Simulation summary

Compound, Space group, System, measured, Theory, Result
ZnIn₂Se₄, #40, -, "ZnIn2Se4 (defect chalcopyrite, I-4): density 5.44 g/cm³", GGA-PBEsol, density 5.457 g/cm³; mean distance to the nearest neighbour 2.519 Å; lattice constant a 8.046 Å; lattice constant b 8.032 Å; lattice constant c 11.51 Å
rock-salt AgF, Fm-3m, +2.4% uniaxial strain along [001], unstrained AgF (Fm-3m): density 7.076 g/cm³ (293 K), DFT-LDA, density 7.648 g/cm³; mean distance to the nearest neighbour 2.370 Å; shortest distance from F to its first shell of neighbours 2.370 Å; longest distance from F to its first shell of neighbours 2.451 Å; mean transverse strain -0.989 %
CaZnAsF, #187, under 6 GPa, -, GGA-PBEsol, density 3.755 g/cm³; mean distance to the nearest neighbour 2.207 Å; mean distance from the Ca site to its 5 nearest neighbours 2.546 Å
YLuCl₆, #174, -, -, GGA-PBEsol, density 4.335 g/cm³; mean distance to the nearest neighbour 2.711 Å; lattice constant a 7.399 Å; lattice constant c 3.851 Å; mean distance from the Y site to its 9 nearest neighbours 2.805 Å
Ti₃NO₃, #166, -, -, GGA-PBEsol, density 4.576 g/cm³; mean distance to the nearest neighbour 1.928 Å; lattice constant a 6.010 Å; lattice constant c 14.31 Å; mean distance from the Ti site to its first shell of neighbours 2.025 Å
Co₃PdGeSi₃, #146, -, -, GGA-PBE, density 7.528 g/cm³; mean distance to the nearest neighbour 2.358 Å; lattice constant a 6.449 Å; lattice constant c 8.087 Å; mean distance from the Pd site to its 13 nearest neighbours 2.650 Å
Sr4Nb2O9, P-3m1, -, -, r²SCAN, density 4.899 g/cm³; mean distance to the nearest neighbour 2.124 Å; lattice constant a 5.783 Å; lattice constant c 7.964 Å; mean distance from the Sr site to its first shell of neighbours 2.756 Å
BaCuNiP₂, #119, -, -, GGA-PBE, density 5.580 g/cm³; mean distance to the nearest neighbour 2.522 Å; lattice constant a 4.015 Å; lattice constant c 11.87 Å; mean distance from the P site to its 4 nearest neighbours 2.308 Å
LaCdGa, P-6m2, -, -, GGA-PBEsol, density 7.299 g/cm³; mean distance to the nearest neighbour 2.918 Å; lattice constant a 4.709 Å; lattice constant c 3.804 Å; mean distance from the Cd site to its 3 nearest neighbours 2.718 Å
WP, #187, -, "WP (MnP type, Pnma): density 12.06 g/cm³ (direct density measurement)", GGA-PBE, density 12.17 g/cm³; mean distance to the nearest neighbour 2.468 Å; lattice constant a 3.246 Å; lattice constant c 3.212 Å; mean distance from the P site to its 6 nearest neighbours 2.468 Å
Hf₂MoTi₂N₅, #44, -, -, GGA-PBE, density 9.657 g/cm³; mean distance to the nearest neighbour 2.172 Å; lattice constant a 3.092 Å; lattice constant b 4.425 Å; lattice constant c 15.55 Å; mean distance from the Mo site to its 6 nearest neighbours 2.213 Å
CaCoNiP₂, #119, -, -, GGA-PBEsol, density 5.330 g/cm³; mean distance to the nearest neighbour 2.381 Å; lattice constant a 3.830 Å; lattice constant c 9.329 Å; mean distance from the P site to its 4 nearest neighbours 2.238 Å
cubic spinel ZnIn₂O₄, -, (001) in-plane biaxial strain of +1%, -, GGA-PBE, density 6.367 g/cm³; mean distance to the nearest neighbour 2.105 Å; shortest distance from O to its first shell of neighbours 2.066 Å; longest distance from O to its first shell of neighbours 2.221 Å; strain normal to the (001) plane -1.079 %
CuInO₂, #33, under 8 GPa, -, GGA-PBE, density 6.840 g/cm³; mean distance to the nearest neighbour 1.954 Å; shortest distance from Cu to another atom 1.904 Å
Sr₄PdO₆, #167, -, -, GGA-PBE, density 5.484 g/cm³; mean distance to the nearest neighbour 2.261 Å; lattice constant a 9.830 Å; lattice constant c 12.00 Å; mean distance from the Sr site to its first shell of neighbours 2.635 Å
AuLi₂AsSe₄, #111, -, -, GGA-PBEsol, density 5.256 g/cm³; mean distance to the nearest neighbour 2.440 Å; lattice constant a 5.754 Å; lattice constant c 5.742 Å; mean distance from the Se site to its 4 nearest neighbours 2.491 Å